Eu2O2Se [P-3m1] was studied in SCAN+rVV10, where its theoretical band-gap energy equals 0.00 eV. KClF6 [R-3] was studied in r²SCAN (remark: doubtful), where its average electron effective mass equals 3.11 m₀. Within rev-vdW-DF2, HfPbO4 [I4_1/a] is found to have a formation energy per atom of -2.36 eV/atom. CdN6 [C2] was studied in HISS+SOC (remark: doubtful), where its mh* (harmonic average over directions) equals 3.064 m₀. Rb2AsOF5 [I4mm] was studied in DFT-LDA, where its theoretical min. direct gap equals 3.377 eV. V2NSb [P6_3/mmc] was studied in DFT-LDA, where its density of states within about 0.2 eV of the Fermi energy equals 1.119 states/eV per atom. Within optB86b-vdW, iron selenide [P6_3/mmc] is found to have a density of states within about 0.2 eV of the Fermi energy of 1.105 states/eV per atom, a mean magnitude of the group velocity on the Fermi surface of 2.760 10⁵ m/s, a near-EF spin polarization of -40.67 % and a highest spin moment of any atom of 2.083 Bohr magnetons. ReAlGe [P4/nmm] was studied in GGA-PBEsol, where its elastic stiffness c33 equals 398.7 GPa, its elastic stiffness c44 equals 176.7 GPa, its Poisson's ratio (Hill) equals 0.195, its polycrystalline longitudinal elastic wave velocity vl equals 6.099 km s⁻¹, its S-wave velocity of the polycrystalline material equals 3.755 km s⁻¹ and its θD^el equals 509.1 K.